{"compound": "amorphous In-Ga-Zn oxide (In:Ga:Zn = 1:1:4)", "system": "metal with a share of the trapped electrons at an O vacancy (charge 0)", "method": "LAK on r2SCAN geometries", "remark": "such values missed their lab check; a learned potential made the glass", "⁶⁷Zn nuclear quadrupole coupling constant C_Q (mean absolute value, 22 sites with Zn in that position) [MHz]": 19.8, "min abs(C_Q) of ⁶⁷Zn over 22 sites where the atom is Zn [MHz]": 5.3, "greatest magnitude of C_Q = e²qQ/h for ⁶⁷Zn among 22 sites where the species is Zn [MHz]": 40.0, "1σ spread in the magnitude of C_Q(⁶⁷Zn) across 22 Zn sites [MHz]": 9.2}